Simulation summary

When TaZrSi (space group Pnma, orthorhombic) is calculated with r2SCAN, the minimum eigenvalue of the electron-phonon resistivity tensor ρ$_e$-ph at 300 K is 20.98 micro-ohm cm.
When ecandrewsite (zinc metatitanate) is calculated with MPB, on r2SCAN with the gap of HSE06, the min. wavelength for anomalous dispersion (negative β$_2$) in a waveguide is 598 nm.
We ran Boltzmann equation in r2SCAN on CdSrCl$_4$ (space group I4$_1$/a, tetragonal) and found that its r2SCAN coherence fraction κ$_C$/(κ$_P$ + κ$_C$) at 300 K is 30.1 %, its max-to-min anisotropy ratio of the phonon thermal conductivity at 300 K from r²SCAN BTE calculations is 1.15, its κ$_{lat}$ along the lowest-conductivity axis (T = 300 K, BTE, r²SCAN) is 0.69 W m-1 K-1, its mean relative phonon linewidth at 300 K (r2SCAN) is 6.8 % and its orientation-averaged phonon thermal conductivity at 300 K from r²SCAN Boltzmann transport calculations is 0.76 W m-1 K-1.
When LaBaO (space group P4/nmm, tetragonal) is calculated with PBEsol, the bulk elastic modulus is 20 GPa.
We ran r2SCAN on SnSc$_2$Te$_4$ (space group C2/m, monoclinic) and found that its D$_{calc}$ is 5.26 g/cm^3, its decomposition energy ΔE$_d$ (compound minus competing phases) is 35 meV/atom and its cohesive energy E$_c$ is 3.98 eV atom⁻¹.
We ran r2SCAN on Ti$_2$Zr(21$\bar{3}$0) (space group P6/mmm, hexagonal) and found that its surface energy γ is 2.05 J/m2.
We ran Meep, on r2SCAN on Ag$_2$LaSi$_2$ (space group I4/mmm, tetragonal) and found that its extinction ratio of the wire-grid polariser at a wavelength of 248 nm is 29.4 dB and its WGP transmission T (λ = 248 nm) is 45 %.
When MgAg$_2$GeO$_4$(0 1 0) (space group Pc, monoclinic) is calculated with r2SCAN, the valence band maximum below the vacuum level is 5.39 eV.
When ZrHfSb (space group Pnma, orthorhombic) is calculated with Ziman's formula (on r2SCAN's electron-phonon coupling, with PBEsol's spin-orbit correction), the temperature coefficient of the phonon-limited resistivity at 300 K is 0.352 % per K.
We ran G₀W₀@r2SCAN on Hg$_6$LaCa (space group P$\bar{6}$m2, hexagonal) and found that its G0W0 quasiparticle lifetime of electrons 2 eV above the Fermi level is 6.3 fs, its electron inelastic mean free path λ at 2 eV in the G0W0 approximation is 0.5 nm, its electron inelastic mean free path λ at 5 eV in the G0W0 approximation is 0.5 nm, its G0W0 hole lifetime at 2 eV is 5.9 fs and its hot-hole inelastic mean free path λ$_h$ at 2 eV from one-shot GW is 3.8 nm.
We ran r2SCAN on Zn$_2$GeSiAs$_4$(1 0 2) (space group I$\bar{4}$, tetragonal) and found that its surface energy γ is 0.78 J/m2.
We ran r2SCAN on Co$_{24}$Fe$_5$ (space group I$\bar{4}$3m, cubic) and found that its largest site-resolved magnetic moment is 3.14 Bohr magnetons, its magnetization is 2.11 T, its magnitude of the spin polarization at the Fermi level is 73 % and its ferromagnetic stabilization energy relative to the lowest competing magnetic order is 41 meV per magnetic atom.
We ran r2SCAN+U on MnBa$_3$Sb$_2$O$_9$ (space group C2/c, monoclinic) and found that its magnetisation μ₀M with spins free to rotate is 0.00 T and its ΔE = E(FM) − E(lowest order, noncollinear included) is 14 meV per magnetic atom.
We ran r2SCAN on Co$_2$Ge$_3$ (space group C2/c, monoclinic) and found that its bulk elastic modulus is 131 GPa.
We ran r2SCAN on TaNbO4 (space group I41) and found that its bulk elastic modulus is 242 GPa.
When chalcopyrite AgAlS2 (space group I-42d) is calculated with Boltzmann equation in r2SCAN, the coherence fraction κ$_C$/(κ$_P$ + κ$_C$) at 300 K from r2SCAN BTE calculations is 15.36 %, the max-to-min anisotropy ratio of the phonon thermal conductivity at 300 K from r²SCAN BTE calculations is 1.06, the κ$_{lat}$ along the lowest-conductivity axis (T = 300 K, BTE, r²SCAN) is 1.08 W m-1 K-1, the mean ratio of phonon line width to phonon frequency at 300 K (DFT-BTE, r2SCAN) is 4.23 % and the lattice thermal conductivity (κ$_{xx}$ + κ$_{yy}$ + κ$_{zz}$)/3 at 300 K in r2SCAN is 1.1 W m-1 K-1.